Calculated properties

At the PBE+D3(BJ) level, stishovite (SiO2) (space group P42/mnm) shows a structural energy difference relative to the P3121 form of 34.65 meV per atom.
According to PET-OMAD-S (machine-learned potential), WTiO5 (space group Pmn21) (-0.5% biaxial strain parallel to (001)) has a volume of 13.0 Å3/atom.